| formula | system | functional | remark | result |
|---|---|---|---|---|
| gas-phase reaction cyclo[CH(SiI3)CHCHCHCH] → cyclo[C(SiI2)CHCHCHCH] + HI | - | ωB97M(2)//PBE0-D3(BJ) | not checked against measurements | enthalpy change for the reaction at 298 K 268.2 kJ mol⁻¹ |
| wurtzite Al0.67Sc0.33N with 2.08% Lu on the cation sublattice | unstressed, one Al31Sc16LuN48 SQS, +P to −P along the lowest unconstrained path located, 48 f.u. switched | r2SCAN+rVV10 | - | transition-state volume per cation 23.49 Å^3; c/a (TS) 1.512; calculated bandgap (at the transition state) 3.08 eV |
| gas-phase metathesis of WCl6 with SiH3N(CH3)2 to form W(N(CH3)2)Cl5 and SiH3Cl | - | PW6B95-D3(BJ)//ωB97X-D3(BJ) | not checked against measurements | molar reaction enthalpy ΔrH at T = 298 K -77.8 kJ mol⁻¹ |
| diamond cubic silicon | substitutional gold atom next to a substitutional carbon atom (AuSi–CSi), charge -1, spin 1, about C3v symmetry, nucleus: Si with 3 Si at 2.35 Å and 1 Au at 2.47 Å, 2.47 Å from the atom with the most spin, mean of 3 alike | HSE | the isotropic part lacks core polarization | isotropic part of the ²⁹Si hyperfine tensor -95.3 MHz; ²⁹Si anisotropic hyperfine parameter b (with A∥ = a + 2b) -14.5 MHz |
| gas-phase reaction TiCl3(NEtMe) → TiCl2(NEtMe) + Cl | - | PBE0-D3(BJ) | - | BDE at 298 K 399.2 kJ mol⁻¹; ΔS(298 K, 1 bar) for the reaction 145 J/(mol K) |
| atomic I adsorbed on Si/Ti-terminated Ti5Si3(0001) | - | detailed balance with unit sticking on rev-vdW-DF2 | this method missed its lab check on binding energies; the program warned about an electronic state | base-10 logarithm of the desorption rate constant in s⁻¹ at 200 °C -28.8; base-10 logarithm of the desorption rate constant in s⁻¹ at 300 °C -21.3; base-10 logarithm of the desorption rate constant in s⁻¹ at 400 °C -16.1 |
| atomic F adsorbed on fluorinated monoclinic HfO2(-111), with 18.3 F per nm² | surface coverage 0.76 /nm² | r2SCAN+rVV10 | not checked against measurements; the surface is metastable, as it has a lower form; a bond of the surface opens | E_slab+ads − E_slab − E_ads,free -2.05 eV; adsorption energy relative to ½ F2 -1.19 eV |
| the gas-phase reaction PCl3 + H2O → PCl2(OH) + HCl | - | ωB97M-V//PBE0-D3(BJ) | not checked against measurements | ΔH(298 K) of reaction -26.3 kJ mol⁻¹; reaction Gibbs free energy at 298 K and 1 bar -27 kJ mol⁻¹; reaction Gibbs free energy at 500 K and 1 bar -27 kJ mol⁻¹; reaction Gibbs free energy at 700 K and 1 bar -27 kJ mol⁻¹ |
| a-InGaZnO4 obtained at a quenching rate of 3 K ps⁻¹ | O atom (bonded to 1 In, 1 Ga and 2 Zn; 2.79 Å from the defect) at interstitial H (charge -1; as H on metal; nearest metals Zn at 1.7 Å, In at 1.8 Å, In at 2.8 Å, Ga at 3.3 Å and Zn at 3.5 Å) | r²SCAN | such values missed their lab check; a learned potential made the glass; usually not the lowest form at this charge | ¹⁷O C_Q -2.98 MHz; quadrupole asymmetry parameter η 0.87 |
| amorphous In-Ga-Zn oxide (In:Ga:Zn = 2:2:1) | O atom (neighbours Ga at 1.88 Å (which has 4 O), Zn at 1.96 Å (4 O), In at 2.06 Å (6 O)), defect-free, quenched sample 4 | LAK ΔSCF on r2SCAN geometries | not checked against measurements; a learned potential made the glass | ΔEB(O 1s) with respect to the pristine-film O average -0.77 eV |
| direct dissociation of CH* to adsorbed C and adsorbed H over Rh(111) | - | optB88-vdW//rev-vdW-DF2 | the same calculation in rev-vdW-DF2 missed its lab check | reaction barrier measured from the adsorbed reactant 1.09 eV |
| Al2O3(0001) (α phase, clean surface) | ordered monolayer of the thiol C2H6S (R-SH → RS* + H*, R = ethyl, H* on a surface anion), surface density 3.41 molecules per nm², 2 in each cell | rev-vdW-DF2 | - | mean molecule–substrate bond count 1 per molecule; average S(molecule)–Al(surface) bond distance 2.21 Å |